Cl2 adsorbed on an amorphous HfO2 surface carrying 6.7 F per nm², molecularly adsorbed at 0.84 per nm²
functional: ωB97M-V//r2SCAN+rVV10
remark: not checked against measurements; one small patch, and a learned potential made the glass; the surface is metastable, as it has a lower form
adsorption energy (negative if bound): -0.59 eV